{"formula": "chalcopyrite silver thiogallate", "sg": "I4̄2d", "case": "Ag-site Bi (Bi_Ag), 25% Bi", "xc": "DFT (PBEsol)", "remark": "doubtful", "total spin magnetic moment of the cell [μB]": 0.298, "maximum local spin moment [μB]": 0.080}
{"formula": "InGaAl2P4", "sg": "P2221", "case": "Zn substituting for Ga, 1 in 4", "xc": "r2SCAN meta-GGA", "remark": "doubtful", "total spin magnetic moment of the cell [μB]": 0.225, "maximum local spin moment [μB]": 0.041}
{"formula": "Al4P3As", "sg": "P3m1", "case": "Si substituting for As, 1 in 4", "xc": "PBEsol+D3(BJ)", "remark": "doubtful: the moment doesn't fit the electron count, so bands are partly filled on this k-mesh", "total spin magnetic moment of the cell [μB]": 0.556, "maximum local spin moment [μB]": 0.088}
{"formula": "Cl₁₂CoSc₇", "sg": "R3̄", "case": "neutral Cl self-interstitial (Clᵢ), 40-atom cell", "xc": "r2SCAN meta-GGA", "total spin magnetic moment of the cell [μB]": 1, "maximum local spin moment [μB]": 0.188}
{"formula": "brownmillerite-type In₂O₅Sr₂", "case": "Sr-site K (K_Sr), 25% K", "xc": "r2SCAN meta-GGA", "total spin magnetic moment of the cell [μB]": 1, "maximum local spin moment [μB]": 0.271}
{"formula": "cubic Sc2O3", "sg": "Ia-3", "case": "Sn substituting for Sc (site 2 of 2), 1 in 16", "xc": "DFT-LDA", "total spin magnetic moment of the cell [μB]": 0.970, "maximum local spin moment [μB]": 0.317}
{"formula": "fergusonite gadolinium tantalate", "sg": "C2/c", "case": "O-site Cl (Cl_O) (4-fold site), 1 in 16", "xc": "r2SCAN meta-GGA", "total spin magnetic moment of the cell [μB]": 28.97, "maximum local spin moment [μB]": 6.771}
{"formula": "AlH₆IO₄", "sg": "C2/c", "case": "I-site Se (Se_I), 1 in 4", "xc": "r2SCAN+D3(BJ)-ATM", "total spin magnetic moment of the cell [μB]": 1, "maximum local spin moment [μB]": 0.565}
{"formula": "PZT 50/50", "sg": "R3m", "case": "Pb-site Au (Au_Pb) (site 2 of 2), 1 in 8", "xc": "r2SCAN+rVV10", "total spin magnetic moment of the cell [μB]": 1, "maximum local spin moment [μB]": 0.381}
{"formula": "K₂MnSe₂", "sg": "Ibam", "case": "neutral K vacancy (V_K), 30-atom cell", "xc": "DFT-LDA", "remark": "not the ground state", "total spin magnetic moment of the cell [μB]": 29, "maximum local spin moment [μB]": 4.375}
{"formula": "Cs₅CuO₂Te", "sg": "P4/mmm", "case": "Cu-site Cd (Cd_Cu), 1 in 4", "xc": "DFT (PBEsol)", "remark": "doubtful: the moment doesn't fit the electron count, so bands are partly filled on this k-mesh", "total spin magnetic moment of the cell [μB]": 0.750, "maximum local spin moment [μB]": 0.006}
{"formula": "HfWTi2O8", "sg": "C2", "case": "neutral Hf interstitial, 36-atom cell", "xc": "HSE06 hybrid DFT", "total spin magnetic moment of the cell [μB]": 4}
{"formula": "O₆RaSb₂", "sg": "P3̄1m", "case": "Sb-site Sn (Sn_Sb), 1 in 12", "xc": "r2SCAN+rVV10", "total spin magnetic moment of the cell [μB]": 1, "maximum local spin moment [μB]": 0.118}
{"formula": "La₂MgO₆Sn", "sg": "R3̄", "case": "La-site Hf (Hf_La), 1 in 6", "xc": "TASK", "total spin magnetic moment of the cell [μB]": 1, "maximum local spin moment [μB]": 0.360}
{"formula": "Hf2TiSiC4", "sg": "P3m1", "case": "Nb substituting for Ti, 1 in 4", "xc": "DFT-LDA", "remark": "doubtful", "total spin magnetic moment of the cell [μB]": 0.005, "maximum local spin moment [μB]": 0.001}
{"formula": "Ga₄In₂P₃Sb₃", "sg": "P3m1", "case": "neutral In vacancy (V_In) (next to 3 P and 1 Sb), 48-atom cell", "xc": "MS-B86bl", "remark": "doubtful: the moment doesn't fit the electron count, so bands are partly filled on this k-mesh", "total spin magnetic moment of the cell [μB]": 0.776, "maximum local spin moment [μB]": 0.069}
{"formula": "Br₂IV", "sg": "Cmcm", "case": "Br-site Cl (Cl_Br), 1 in 16", "xc": "HISS", "total spin magnetic moment of the cell [μB]": 16, "maximum local spin moment [μB]": 1.942}
{"formula": "GaIn₃Se₄", "sg": "R3m", "case": "In-site Sn (Sn_In) (site 2 of 3), 1 in 12", "xc": "DFT-LDA", "remark": "doubtful: the moment doesn't fit the electron count, so bands are partly filled on this k-mesh", "total spin magnetic moment of the cell [μB]": 0.543, "maximum local spin moment [μB]": 0.066}
{"formula": "zirconium disulfide", "sg": "P6₃mc", "case": "Zr-site Sb (Sb_Zr), 1 in 8", "xc": "DFT (PBEsol)", "remark": "doubtful: the moment doesn't fit the electron count, so bands are partly filled on this k-mesh", "total spin magnetic moment of the cell [μB]": 0.554, "maximum local spin moment [μB]": 0.081}
{"formula": "MgSe", "sg": "P42/mnm", "case": "P substituting for Se, 1 in 16", "xc": "r2SCAN meta-GGA", "total spin magnetic moment of the cell [μB]": 1, "maximum local spin moment [μB]": 0.489}
{"formula": "Ba₂Na₂O₂S₄U", "sg": "P1̄", "case": "Na-site Cd (Cd_Na), 25% Cd", "xc": "r2SCANh", "total spin magnetic moment of the cell [μB]": 1, "maximum local spin moment [μB]": 1.103}
{"formula": "epsilon-InSe", "sg": "P-6m2", "case": "Bi substituting for Se (site 1 of 2), 1 in 16", "xc": "r2SCAN+D4", "remark": "doubtful", "total spin magnetic moment of the cell [μB]": 0.333, "maximum local spin moment [μB]": 0.033}
{"formula": "ZrTi3O8", "sg": "P-4m2", "case": "neutral Ti interstitial, 48-atom cell", "xc": "r2SCAN meta-GGA", "remark": "doubtful: the moment doesn't fit the electron count, so bands are partly filled on this k-mesh", "total spin magnetic moment of the cell [μB]": 1.333, "maximum local spin moment [μB]": 0.266}
{"formula": "calcium nickel nitride", "sg": "P4₂/mmc", "case": "Ni-site Co (Co_Ni), 1 in 8", "xc": "r2SCAN meta-GGA", "remark": "doubtful", "total spin magnetic moment of the cell [μB]": 0.915}